DFT results

Formula, System, Method, Remark, Result
bare Rh(111) surface, "ordered monolayer of the phosphonic acid C8H19O3P (R-PO(OH)2 → RPO3H* + ½ H2, R = octyl), packing density 4.6 molecules/nm², 2 per supercell", rev-vdW-DF2, this kind of calculation missed its lab check; such changes were mostly too negative, work function shift ΔΦ on coating -1.58 eV
adsorbate-free TiN(100), "ordered monolayer of the phosphonic acid C11H25O4P (R-PO(OH)2 → RPO3H* + ½ H2, R = 11-hydroxyundecyl), packing density 3.2 molecules/nm², 2 per supercell", BEEF-vdW on rev-vdW-DF2 geometries, this kind of calculation missed its lab check; such changes were mostly too negative, work function shift ΔΦ on coating 1.06 eV
bare Al(111) surface, "ordered monolayer of the carboxylic acid C11H5F17O2 (R-COOH → RCOO* + ½ H2, R = 1H,1H,2H,2H-perfluorodecyl), packing density 2.9 molecules/nm², 1 per supercell", optB88-vdW on rev-vdW-DF2 geometries, this kind of calculation missed its lab check; such changes were mostly too negative; noisy by about 0.05 eV; a thicker slab binds a little more weakly, work function shift ΔΦ on coating 0.34 eV
bare Ru(10-10) surface, "ordered monolayer of the thiol C4H10S (R-SH → RS* + ½ H2, R = butyl), packing density 4.36 molecules/nm², 1 per supercell", r²SCAN+rVV10 on rev-vdW-DF2 geometries, this kind of calculation missed its lab check; such changes were mostly too negative, work function shift ΔΦ on coating -1.01 eV
bare rutile SnO2(110), "ordered monolayer of the carboxylic acid C12H22O2 (R-COOH → RCOO* + H*, R = undec-10-enyl, H* on a surface anion), packing density 4.66 molecules/nm², 2 per supercell", rev-vdW-DF2, "this kind of calculation missed its lab check; sensitive to the slab's thickness; such changes were mostly too negative; not every molecule is bonded to the surface; protons moved, so the layer isn't quite the equation's product", "work function shift relative to the uncoated surface, from the vacuum potential step in the absence of band bending -1.78 eV"
bare Ni(111) surface, "ordered monolayer of the alkyne C10H18 (R-C≡CH → RCC* + ½ H2, R = octyl), packing density 3.85 molecules/nm², 1 per supercell", rev-vdW-DF2, this kind of calculation missed its lab check; such changes were mostly too negative, work function shift ΔΦ on coating -1.42 eV
bare Cu(100) surface, "ordered monolayer of the thiol C6HF5S (R-SH → RS* + ½ H2, R = pentafluorophenyl), packing density 2.63 molecules/nm², 1 per supercell", optB88-vdW on rev-vdW-DF2 geometries, this kind of calculation missed its lab check; without the metal adatoms that real thiolates bind; such changes were mostly too negative; noisy by about 0.05 eV, work function shift ΔΦ on coating 0.29 eV
adsorbate-free GaN(10-10), "ordered monolayer of the carboxylic acid C19H38O2 (R-COOH → RCOO* + H*, R = octadecyl, H* on a surface anion), packing density 2.43 molecules/nm², 2 per supercell", rev-vdW-DF2, this kind of calculation missed its lab check; such changes were mostly too negative, "work function shift relative to the uncoated surface, from the vacuum potential step in the absence of band bending -1.09 eV"
"bare tetragonal SrTiO3(001), SrO-ended", "ordered monolayer of the alcohol C18H38O (R-OH → RO* + H*, R = octadecyl, H* on a surface anion), 3.3 molecules per nm², 1 per cell", r²SCAN+rVV10 on rev-vdW-DF2 geometries, this kind of calculation missed its lab check; such changes were mostly too negative, "work function shift relative to the uncoated surface, from the vacuum potential step in the absence of band bending 1.34 eV"
bare Ga2O3(010) in its β phase, "ordered monolayer of the sulfonic acid C12H26O3S (R-SO3H → RSO3* + H*, R = dodecyl, H* on a surface anion), packing density 1.46 molecules/nm², 1 per supercell", rev-vdW-DF2, this kind of calculation missed its lab check; such changes were mostly too negative, "work function shift relative to the uncoated surface, from the vacuum potential step in the absence of band bending -0.66 eV"
uncovered (0001) surface of the hexagonal phase of La2O3, "ordered monolayer of the sulfonic acid C6H6O3S (R-SO3H → RSO3* + H*, R = phenyl, H* on a surface anion), packing density 4.99 molecules/nm², 2 per supercell", BEEF-vdW on rev-vdW-DF2 geometries, this kind of calculation missed its lab check; such changes were mostly too negative; includes a rearrangement of the surface, "work function shift relative to the uncoated surface, from the vacuum potential step in the absence of band bending -1.24 eV"
bare Co(0001) surface, "ordered monolayer of the carboxylic acid C8H8O2 (R-COOH → RCOO* + ½ H2, R = benzyl), packing density 3.81 molecules/nm², 2 per supercell", rev-vdW-DF2, this kind of calculation missed its lab check; such changes were mostly too negative, work function shift ΔΦ on coating -1.20 eV
pristine m-ZrO2(001), "ordered monolayer of the sulfonic acid C8H18O3S (R-SO3H → RSO3* + H*, R = octyl, H* on a surface anion), packing density 2.48 molecules/nm², 2 per supercell", r²SCAN+rVV10 on rev-vdW-DF2 geometries, this kind of calculation missed its lab check; such changes were mostly too negative; the surface may rebuild to a lower form; includes a rearrangement of the surface, "work function shift relative to the uncoated surface, from the vacuum potential step in the absence of band bending -1.02 eV"
adsorbate-free NiAl(110), "ordered monolayer of the sulfonic acid C18H38O3S (R-SO3H → RSO3* + ½ H2, R = octadecyl), packing density 3.46 molecules/nm², 2 per supercell", BEEF-vdW on rev-vdW-DF2 geometries, this kind of calculation missed its lab check; such changes were mostly too negative, work function shift ΔΦ on coating -0.58 eV
pristine α-Al2O3(1-102), "ordered monolayer of the phosphonic acid C6H7O3P (R-PO(OH)2 → RPO3H* + H*, R = phenyl, H* on a surface anion), packing density 2.74 molecules/nm², 2 per supercell", BEEF-vdW on rev-vdW-DF2 geometries, "this kind of calculation missed its lab check; such changes were mostly too negative; protons moved, so the layer isn't quite the equation's product", "work function shift relative to the uncoated surface, from the vacuum potential step in the absence of band bending -0.07 eV"
bare Ir(111) surface, "ordered monolayer of the carboxylic acid C12H24O3 (R-COOH → RCOO* + ½ H2, R = 11-hydroxyundecyl), packing density 5.24 molecules/nm², 1 per supercell", BEEF-vdW on rev-vdW-DF2 geometries, this kind of calculation missed its lab check; such changes were mostly too negative, work function shift ΔΦ on coating -1.77 eV